melt-quenched amorphous GeO2-TiO2-Nb2O5 (22.7 mol% TiO2 and 3.1 mol% Nb2O5, balance GeO2); r2SCAN with HSE06's shift (remark: a learned potential made the glass); computed Tauc gap: 4.55 eV; n(633 nm): 1.802
melt-quenched amorphous SiO2-Y2O3-Al2O3 (24.3 mol% Y2O3 and 7.2 mol% Al2O3, balance SiO2); r2SCAN with HSE06's shift (remark: a learned potential made the glass); computed Tauc gap: 6.42 eV; n(633 nm): 1.694
melt-quenched amorphous Te45Se35Ge20; r2SCAN with HSE06's shift (remark: a learned potential made the glass; this method failed a lab check: Tauc gap, between like materials); computed Tauc gap: 0.963 eV
melt-quenched amorphous In2O3-Al2O3-SnO2 (31.9 mol% SnO2 and 18.5 mol% Al2O3, balance In2O3); r2SCAN with HSE06's shift (remark: a learned potential made the glass); computed Tauc gap: 2.44 eV; n(633 nm): 2.029
melt-quenched amorphous TiO2-BaO (35 mol% BaO, balance TiO2); r2SCAN with HSE06's shift (remark: a learned potential made the glass); computed Tauc gap: 4.41 eV; n(633 nm): 2.083
melt-quenched amorphous ZrO2/Al2O3-doped Y2O3 (9.5 mol% ZrO2 and 4.8 mol% Al2O3); r2SCAN with HSE06's shift (remark: a learned potential made the glass); computed Tauc gap: 5.34 eV; n(633 nm): 1.985
melt-quenched amorphous ZrO2-Al2O3-Nb2O5 (20.4 mol% Al2O3 and 7 mol% Nb2O5, balance ZrO2); r2SCAN with HSE06's shift (remark: a learned potential made the glass); computed Tauc gap: 4.67 eV; n(633 nm): 2.081
melt-quenched amorphous ZrO2-Al2O3-HfO2 (15.6 mol% Al2O3 and 11.6 mol% HfO2, balance ZrO2); r2SCAN with HSE06's shift (remark: a learned potential made the glass); computed Tauc gap: 5.22 eV; n(633 nm): 2.095
melt-quenched amorphous Ge41Te31As28; r2SCAN with HSE06's shift (remark: a learned potential made the glass; this method failed a lab check: Tauc gap, between like materials); computed Tauc gap: 0.427 eV
melt-quenched amorphous Al2O3-HfO2-SrO (30 mol% SrO and 25 mol% Al2O3, balance HfO2); r2SCAN with HSE06's shift (remark: a learned potential made the glass); computed Tauc gap: 5.63 eV; n(633 nm): 1.848
melt-quenched amorphous Ta2O5-doped HfO2 (15.6 mol% Ta2O5); r2SCAN with HSE06's shift (remark: a learned potential made the glass); computed Tauc gap: 4.83 eV; n(633 nm): 2.144
melt-quenched amorphous Se65Si35; r2SCAN with HSE06's shift (remark: a learned potential made the glass; this method failed a lab check: Tauc gap, between like materials); computed Tauc gap: 2.62 eV
amorphous Si25Ag21Se54; r2SCAN with HSE06's shift (remark: a learned potential made the glass; this method failed a lab check: Tauc gap, between like materials); computed Tauc gap: 1.87 eV
amorphous Ti90Nb10 oxide; r2SCAN with HSE06's shift (remark: a learned potential made the glass); computed Tauc gap: 4.02 eV; n(633 nm): 2.422
amorphous Ge34Sb33Te33; r2SCAN with HSE06's shift (remark: a learned potential made the glass; this method failed a lab check: Tauc gap, between like materials); computed Tauc gap: 0.337 eV
melt-quenched amorphous Si0.64Al0.22B0.14O1.69N0.09; r2SCAN with HSE06's shift (remark: a learned potential made the glass); computed Tauc gap: 6.98 eV; n(633 nm): 1.508